Computed values

Q: What does r2SCAN give for Cr on Al's site in GaAl3P4 (P-43m) (an ordered alloy)?
A: The on-site magnetic moment of Cr in the -1 charge state, integrated over the PAW sphere is 3.16 μ_B and the on-site magnetic moment of Cr in the -2 charge state, integrated over the PAW sphere is 3.45 μ_B.

Q: What does r2SCAN give for Cr on Al's site in InAlP2 (P-4m2)?
A: The on-site magnetic moment of Cr in the -1 charge state, integrated over the PAW sphere is 3.21 μ_B and the on-site magnetic moment of Cr in the -2 charge state, integrated over the PAW sphere is 3.48 μ_B.